DFT results

Within DFT (PBEsol), tetragonal BaMn$_{2}$Sn$_{2}$ in I4/mmm is found to have a DOS near E$_{F}$ (about ±0.4 eV) of 0.502 states/eV per atom and a maximum local spin moment of 3.606 Bohr magnetons.

Within DFT (PBEsol), a (001)-oriented monoclinic IrSiTe surface in P2$_{1}$/c (11.6 Å thick film) is found to have a calculated bandgap energy of 0.00 eV.

A neutral Hf vacancy (site 1 of 2) in monoclinic ScHf$_{2}$ZrN$_{4}$ in P2/m (32-atom host supercell, chemical potentials taken from the elemental phases) was studied in hybrid DFT (HSE06) (remark: doubtful: it includes the strain energy of another functional's geometry), where its defect formation enthalpy ΔH$_{f}$ equals 2.85 eV.

A neutral Zn interstitial in Ra2ZnBi2 in C2/c (30-atom cell, from the pure elements) was studied in DFT (PBEsol), where its defect formation enthalpy ΔH$_{f}$ equals 0.83 eV.

NbTe3 in Cmcm was studied in rev-vdW-DF2, where its DOS near E$_{F}$ (about ±0.2 eV) equals 0.447 states/eV per atom.

Within DFT (r2SCAN), Al replacing Sn (site 5 of 5) in monoclinic Y$_{2}$Rh$_{3}$Sn$_{5}$ in P2$_{1}$ (substituted fraction x = 1/20) is found to have a unit cell dimension a of 4.411 Å, a length of lattice vector b of 7.184 Å, a c lattice constant of 13.35 Å, a mean distance between the dopant and its 12 nearest neighbours of 3.026 Å and a volumetric strain based on volume per atom of -0.725 %.

monoclinic ordered Ge$_{0.5}$Si$_{0.5}$O$_{2}$ in Pc was studied in DFT (r2SCAN), where its volume equals 15.4 Å³ per atom.

Sc4AsS4 in I4/m was studied in DFT (PBEsol), where its DOS near E$_{F}$ (about ±0.4 eV) equals 0.288 states/eV per atom.

Within DFT (PBEsol), PbMn2Cl6 in P-31m is found to have a frequency of the lowest Γ-point optical mode (negative values denote imaginary frequencies) of 47.06 cm^-1.

A neutral Re-on-W antisite in orthorhombic W$_{2}$MoReS$_{8}$ in Imm2 (calculated in a cell of 24 atoms) was studied in MS1 (remark: doubtful: the cells may differ in a second way, such as a distortion that only some of them made, so their differences needn't come from the stated change), where its DOS near E$_{F}$ (about ±0.4 eV) equals 0.368 states/eV per atom.

A two-dimensional structure of rhombohedral nickel monotelluride (NiTe) in R3m (1L nanosheet) was studied in r²SCAN+rVV10+SOC, where its calculated bandgap energy equals 0.00 eV.

Within HISS, the (100) surface of LaYBi in P4/nmm (6.9 Å film) (remark: doubtful: it includes the strain energy of another functional's geometry) is found to have a surface energy of 0.96 J/m2.

Rb2Se5 in C2/m was studied in MGGAC (remark: doubtful), where its hole effective mass (harmonic mean over directions) equals 0.649 m₀.

H replacing C (site 1 of 3) in monoclinic Hf$_{3}$Zr$_{2}$C$_{3}$N$_{2}$ in Cm (substituted fraction x = 1/9) was studied in DFT (PBEsol) (remark: doubtful), where its ΔE$_{sub}$ equals 1.10 eV.

Within hybrid DFT (HSE06), a (110)-oriented tetragonal Ba$_{3}$O$_{2}$ surface in I4$_{1}$md (5.5 Å thick film) (remark: doubtful: it includes the strain energy of another functional's geometry) is found to have a surface energy of 0.26 J/m2.

Within hybrid DFT (HSE06), a (101)-oriented tetragonal NiCu$_{4}$Al$_{5}$ surface in P4/mmm (11.6 Å thick film) is found to have a DOS near E$_{F}$ (about ±0.2 eV) of 0.214 states/eV per atom.